Calculated properties

r2SCAN predicts that tetragonal In5Te4Br (space group #139) has a shear elastic modulus of 12 GPa and a tensile modulus of 32 GPa. r2SCAN predicts that cubic Pd6ThO8 (space group #225) has a shear elastic modulus of 33 GPa and a tensile modulus of 93 GPa. r2SCAN gives monoclinic Cd2Ge2AsP3 (space group #5) a magnetic moment per atom of 0.00 Bohr magnetons per atom. r²SCAN+rVV10 predicts that orthorhombic ScHf3Zr2CuTe2 (space group #62) has a magnetic moment per atom of 0.00 Bohr magnetons per atom. r2SCAN gives monoclinic CuP2Se (space group #12) a shear elastic modulus of 16 GPa and a tensile modulus of 42 GPa. r²SCAN+U predicts that K2NiO3 (space group Cmcm) has a D_calc of 3.47 g/cm^3. r2SCAN predicts that orthorhombic tellurium diiodide (space group #58) has an average volume per atom of 42.2 Å^3/atom. r2SCAN predicts that orthorhombic Ba2YGa (space group #63) has a D_calc of 4.04 g/cm^3, a cohesive energy Ec of 3.07 eV atom⁻¹ and a Fermi-level density of states of 0.44 per eV per atom. r²SCAN+U predicts that CuBe4CoO6 (space group R3m) has a bulk modulus B of 216 GPa. HSE06, without spin-orbit coupling gives monoclinic TiSi39C40 (space group #6) (wavelength: 355, thickness: 2000, diameter: 80, bias: 5, gap: HSE06, bands: semilocal) a computed photodiode Eg of 2.90 eV. r2SCAN predicts that a (02-21) slab of rhombohedral Ca2Pd3Zn (space group #166) has an E_surf of 1.14 J/m^2. DD-RSH-CAM with spin-orbit coupling predicts that NH4In4I5 (space group P-4) has a computed minimum direct energy gap less the fundamental gap with the dielectric-dependent range-separated hybrid DD-RSH-CAM of 0.25 eV. HSE06+D3 predicts that rhombohedral Sb4Te3Se3 (space group #160) has a magnetic moment per atom of 0.00 Bohr magnetons per atom. strained cells' levels (r²SCAN, without spin-orbit coupling) predicts that löllingite-type ruthenium diarsenide (temperature: 300, bands: hse06, carriers: electrons, doping: 19) has an electron deformation potential of 1.5 eV. r²SCAN+U predicts that FeB2O4 (space group I-42d) has a formation enthalpy of -2.35 eV atom⁻¹. Boltzmann equation in r²SCAN+U, with O's mass set to 4 gives cubic nickel(II) oxide (temperature: 300, mass of: O, mass: 4.0) (remark: without scattering by spins) a lattice thermal conductivity along the b axis at room temperature (BTE, r2SCAN+U) with the atomic mass of one element modified of 88.53 W m-1 K-1 and a r²SCAN+U Boltzmann transport lattice thermal conductivity κ_lat along c at room temperature with one element assigned a different mass of 88.53 W m-1 K-1.